Calculated properties

Oxygen atoms inserted at random interstitial positions in Al in Fm-3m (2.9 defects per 100 lattice sites) was studied in DFT (PBEsol), where its ρ_calc equals 2.77 g cm⁻³ and its relative volume difference from the pristine crystal with the same number of sites (uncertain by 0.5 percentage points or more) equals 1.4 %.
tetragonal (P42/nmc) Hf0.5Zr0.5O2 with La on 12.5% of the cation sites and compensating vacancies on 3.12% of the O sites (clamped to the polar phase's (111) plane at -2% biaxial strain, in its own lowest orientation, one quasi-random Hf14Zr14La4O62 cell) was studied in r2SCAN+rVV10 (remark: the tetragonal cell is distorted, and is tetragonal only on average), where its mass density ρ equals 8.056 g cm⁻³ and its effective polar phonon frequency ω_eff equals 251 cm⁻¹.
solid C12H26Br2N2Si (SMILES CC1C(C)N(C(C)(C)C)[Si](Br)(Br)N1C(C)(C)C) (molecular crystal, SG P21/c, 4 f.u./primitive cell, disordered structure treated as ordered) was studied in rev-vdW-DF2, where its ρ_calc equals 1.533 g cm⁻³ and its lattice parameter along the unique axis equals 15.551 Å.
Within rev-vdW-DF2, solid W(C5H4tBu)2H2 (hypothetical molecular crystal isostructural with its molybdenum counterpart, space group P-1, 2 formula units per primitive cell) is found to have a ρ_calc of 1.801 g cm⁻³.
monoclinic (P21/c) ZrO2 with Sc on 12.5% of the cation sites and Ta on 12.5% of the cation sites (stress-free, one quasi-random Zr24Sc4Ta4O64 cell) was studied in r2SCAN+rVV10, where its mass density ρ equals 6.213 g cm⁻³ and its effective polar phonon frequency ω_eff equals 347 cm⁻¹.
AlN (wurtzite), Zn content 8.33% and Hf content 8.33% of cation sites ((0001) film, biaxial strain ε = -1%, one quasi-random cation arrangement in an Al40Zn4Hf4N48 cell) was studied in r2SCAN+rVV10, where its mass density ρ equals 4.411 g cm⁻³, its effective polar phonon frequency normal to the c axis equals 649 cm⁻¹ and its c-axis effective polar phonon wavenumber equals 546 cm⁻¹.
Within r2SCAN+rVV10, wurtzite GaN with Sr on 12.5% of the cation sites and Ti on 12.5% of the cation sites (stress-free, one quasi-random Ga36Sr6Ti6N48 cell) is found to have a mass density ρ of 5.576 g cm⁻³, an effective polar phonon frequency normal to the c axis of 487 cm⁻¹ and a c-axis effective polar phonon wavenumber of 457 cm⁻¹.
Within r2SCAN+rVV10, polar orthorhombic (Pca21) Hf0.5Zr0.5O2 with Ga on 6.25% of the cation sites and compensating vacancies on 1.56% of the O sites ((001) film, biaxial strain ε = -1%, one quasi-random cation arrangement in a Hf15Zr15Ga2O63 cell) is found to have a mass density ρ of 8.196 g cm⁻³ and an effective polar phonon frequency ω_eff of 300 cm⁻¹.
HfO2 in the tetragonal P42/nmc phase with 3.12% barium and 6.25% niobium substitution on the cation sublattice (no applied stress, one SQS realization with cell contents Hf29Nb2BaO64) was studied in r2SCAN+rVV10 (remark: the tetragonal cell is distorted, and is tetragonal only on average), where its mass density ρ equals 10.104 g cm⁻³ and its effective polar phonon frequency ω_eff equals 252 cm⁻¹.
Within r2SCAN+rVV10, polar orthorhombic (Pca21) ZrO2 with Ge on 9.38% of the cation sites (stress-free, one quasi-random Zr29Ge3O64 cell) (remark: the polar phase is strongly distorted) is found to have a mass density ρ of 5.974 g cm⁻³ and an effective polar phonon frequency ω_eff of 262 cm⁻¹.
polar orthorhombic (Pca21) Hf0.5Zr0.5O2 ((001) film, biaxial strain ε = -1%, one quasi-random cation arrangement in a Hf16Zr16O64 cell) was studied in r2SCAN+rVV10, where its mass density ρ equals 8.386 g cm⁻³ and its effective polar phonon frequency ω_eff equals 320 cm⁻¹.
Within r2SCAN+rVV10, polar orthorhombic (Pca21) HfO2 with Y on 6.25% of the cation sites and compensating vacancies on 1.56% of the O sites ((001) film at +3% biaxial strain, one quasi-random Hf30Y2O63 cell) is found to have a mass density ρ of 9.708 g cm⁻³ and an effective polar phonon frequency ω_eff of 266 cm⁻¹.